Simulation summary

transition-state theory on rev-vdW-DF2//r2SCAN+rVV10 predicts that the reaction O-Si(SiCl3)Cl2* + NH3 → O-SiCl2(NH2)* + SiHCl3 (co-reactant's ligand exchange; following O-H* + Si2Cl6 → O-Si(SiCl3)Cl2* + HCl; the grafted Si is bonded to one O of the surface; SiCl3 = trichlorosilyl) on low-cristobalite SiO2(101) carrying 4.9 single (Q³) SiOH groups per 100 Å² (1.63 nm² supercell) (remark: r2SCAN+rVV10 missed its lab check on barriers) has a log10 of the rate constant (s⁻¹) for reaction from the adsorbed state at 300 °C of 3.8 and a log10 of the rate constant (s⁻¹) for reaction from the adsorbed state at 400 °C of 5.1.
transition-state theory on rev-vdW-DF2//r2SCAN+rVV10 gives the reaction O-GaMe2* + H2O → O-GaMe(OH)* + CH4 (co-reactant's ligand exchange; following O-H* + GaMe3 → O-GaMe2* + CH4; the grafted Ga is bonded to one O and one OH of the surface) on hydroxylated α-Al2O3(0001) with 15.3 bridging OH per nm² (1.37 nm² supercell) (remark: r2SCAN+rVV10 missed its lab check on barriers) a log10 of the rate constant (s⁻¹) for reaction from the adsorbed state at 300 °C of 4.4 and a log10 of the rate constant (s⁻¹) for reaction from the adsorbed state at 400 °C of 5.8.
transition-state theory on RPBE//r2SCAN+rVV10 gives the reaction F* + SiMe3* → SiMe3F (ligand's removal by a reducing agent's fragment; following SiMe3F → SiMe3* + F*; the grafted Si is bonded to three Co of the surface) on clean Co(0001) (0.84 nm² surface cell) (remark: not checked against measurements; a lower path may exist) a log10 k (k in s⁻¹) at 100 °C of 1.6, a log10 k (k in s⁻¹) at 200 °C of 4.0, a log10 k (k in s⁻¹) at 300 °C of 5.5 and a log10 k (k in s⁻¹) at 400 °C of 6.6.
transition-state theory on rev-vdW-DF2//r2SCAN+rVV10 gives the reaction O-H* + SiH2(NEt2)2 → O-SiH2(NEt2)* + HNEt2 (first ligand exchange) on hydroxylated HfO2(-111) (monoclinic) with 2.3 terminal OH, 2.3 bridging OH and 2.3 H2O per square nanometre (1.31 nm² surface cell) (remark: r2SCAN+rVV10 missed its lab check on barriers; a lower path may exist; other bonds change too) a log10 of the rate constant in s⁻¹ from the adsorbed state at 100 °C of -1.8, a log10 of the rate constant in s⁻¹ from the adsorbed state at 200 °C of 1.2, a log10 of the rate constant in s⁻¹ from the adsorbed state at 300 °C of 3.2 and a log10 of the rate constant in s⁻¹ from the adsorbed state at 400 °C of 4.6.